Calculated properties

* monoclinic BiSbSe₃ [Cc], (0 1 0) slab, 7.5 Å film: DFT-PBE (remark: doubtful: it includes the strain energy of another functional's geometry) E_surf 0.17 J/m2
* α-SrSi₂, (0 0 1) slab, 4.9 Å film: DFT-PBEsol E_surf 0.92 J/m2
* cubic PtRbCsCl₆ [F-43m], (1 1 0) slab, 14.7 Å film: PET-OMat-S (machine-learned potential) E_surf 0.08 J/m2
* tetragonal Si₃C₂Ge [I-4m2], (1 0 0) slab, 8.1 Å film: PET-OMAD-S (machine-learned potential) E_surf 1.40 J/m2
* monoclinic AgAuNb₂Sc₂ [Cm], (0 1 0) slab, 9.1 Å film: DFT-r2SCAN E_surf 1.66 J/m2
* InGaAlAs3 [P3m1], (11-20) surface, 8.2 Å film: PET-OMat-S (machine-learned potential) E_surf 0.52 J/m2
* θ-TaN, (11-20) slab, 4.4 Å film: PET-OMat-S (machine-learned potential) E_surf 2.60 J/m2
* orthorhombic Bi₂Ca [Cmcm], (0 0 1) slab, 9.0 Å film: DFT-PBEsol E_surf 0.59 J/m2
* face-centered cubic Ba, (1 1 1) slab, 14.3 Å film: MS2 E_surf 0.33 J/m2
* In2GaAs2Sb [P3m1], (11-20) surface, 8.6 Å film: PET-OMat-S (machine-learned potential) E_surf 0.34 J/m2
* B3 AlSb, (1 1 0) slab, 4.4 Å film: DFT-PBE E_surf 0.45 J/m2
* orthorhombic Al₃In₂P₄As [Imm2], (1 0 0) slab, 4.0 Å film: DFT-PBEsol E_surf 0.67 J/m2
* tetragonal TiWO₄ [I-4m2], (1 0 0) slab, 3.9 Å film: WC (remark: doubtful: it includes the strain energy of another functional's geometry) E_surf 1.00 J/m2
* rhombohedral Hf₂CN [R-3m], (11-20) slab, 4.8 Å film: DFT-PBE (remark: doubtful: it includes the strain energy of another functional's geometry) E_surf 3.46 J/m2
* tetragonal AlCuCoMn [P4mm], (1 1 0) slab, 8.3 Å film: SevenNet-l3i5 (machine-learned potential) (remark: not the ground state) E_surf 1.47 J/m2
* PdAg2ZnAl4 [Amm2], (010) surface, 5.9 Å film: DFT-PBEsol E_surf 0.95 J/m2
* L10 FeNi, (1 0 1) slab, 16.5 Å film: SevenNet-0 (machine-learned potential) E_surf 1.79 J/m2
* trigonal WSi₃C₄ [P3m1], (11-20) slab, 6.2 Å film: DFT-PBE E_surf 2.24 J/m2
* NiSi [Pmmn], (010) surface, 9.8 Å film: DFT-r2SCAN E_surf 1.79 J/m2
* ZrGa2 [Cmmm], (010) surface, 19.5 Å film: PET-OMat-S (machine-learned potential) E_surf 1.18 J/m2
* tetragonal GaLi₄Ni₅ [P4/m], (1 1 0) slab, 8.8 Å film: DFT-PBE E_surf 1.26 J/m2
* hexagonal PbTaSe₂ [P-6m2], (11-20) slab, 7.0 Å film: SevenNet-0 (machine-learned potential) E_surf 0.54 J/m2
* tetragonal Cu₂Ca₃O₄Cl₂ [I4/mmm], (1 0 1) slab, 3.8 Å film: DFT-PBEsol (remark: doubtful: it includes the strain energy of another functional's geometry) E_surf 1.01 J/m2
* HfCoNiSi2 [C2/m], (010) surface, 3.7 Å film: DFT-r2SCAN E_surf 2.32 J/m2
* Rh [Fm-3m], (001) surface, 5.7 Å film: MEAM (force field) E_surf 2.91 J/m2
* HfTiGe2 [Amm2], (010) surface, 7.6 Å film: MS2 (remark: doubtful: it includes the strain energy of another functional's geometry) E_surf 1.87 J/m2
* SnO2 [P3221], (0001) surface, 10.6 Å film: DFT (LDA) (remark: doubtful: it includes the strain energy of another functional's geometry) E_surf 0.43 J/m2
* Ni2AuAg [C2/m], (010) surface, 4.2 Å film: DFT (LDA) (remark: doubtful: it includes the strain energy of another functional's geometry) E_surf 2.00 J/m2
* 1T-PtTe₂, (10-10) slab, 10.5 Å film: PET-OMat-S (machine-learned potential) E_surf 0.51 J/m2
* monoclinic YScO₃ [C2/m], (1 0 0) slab, 11.6 Å film: RPBE (remark: doubtful: it includes the strain energy of another functional's geometry) E_surf 0.67 J/m2
* orthorhombic NiPtSi₂ [Pmn2₁], (1 0 0) slab, 7.0 Å film: DFT-PBEsol E_surf 1.88 J/m2
* quaternary Heusler CoFeVSi, (1 1 0) slab, 8.0 Å film: SevenNet-0 (machine-learned potential) E_surf 1.64 J/m2